1. fluorinated monoclinic HfO2(-111), with 18.3 F per nm², surface Hf atom (bonded to 4 F and 4 O; 2.2 Å below the adsorbate-free surface's top heavy atom) beside intact adsorbed SiH2(NHtBu)2, coverage 0.76 per nm²: r²SCAN on r²SCAN+rVV10 geometries (remark: the surface is metastable, as it has a lower form; a bond of the surface opens; less sure, as electrons probably drifted into a level that the hole pulls down) Bader charge of Hf (with the core hole, counting its charge) 2.83 e